Crystal	Space group	Case	Theory	Remark	Theoretical E_gap [eV]	experimental value
TaCo2Al	Fm-3m	(110) surface, 4.2 Å film	HISS	doubtful	0.3	-
orthorhombic intermetallic Pd8AgZn2(010) surface	Immm, no. 71	10.3 Å film	HSE06	-	0.0	-
monoclinic bismuth gallium selenide BiGaSe3(010) surface	P2_1/m, no. 11	11.7 Å film	PBEsol	doubtful: the cells may differ in a second way, such as a distortion that only some of them made, so their differences needn't come from the stated change	1.2	-
Cd2SnSiAs4	I-4	(100) surface, 12.0 Å film	PBEsol	-	0.7	-
Co3RuNi4Si4	Pm	-	PBEsol	-	0.0	-
orthorhombic Rh3Ru2OsBa3P6	F222, no. 22	-	HSE06	-	0.0	-
ScAlO3	P21/m	(010) surface, 6.5 Å film	HSE06	-	4.9	-
intermetallic Fe7Ni3	-	(100)-oriented film, about 13 Å thick ({110} on the underlying cubic axes), with Mn for the outermost Fe	PBEsol+DMFT	-	0.0	-
Mn3CrAl4B4	Cm	-	HSE06	-	0.0	-
Gd2S3-type Y2O3	Pnma	(001) surface, 6.4 Å film	HSEsol	-	4.9	bulk Y2O3 (cubic, Ia-3): band gap 5.6 eV
VPd5Au2	I4/mmm	(100) surface, 7.9 Å film	PBEsol	-	0.0	-
intermetallic Ta10Nb	-	(001)-oriented film, about 7 Å thick ({510} on the underlying cubic axes), with V for the outermost Ta	PBEsol	-	0.0	-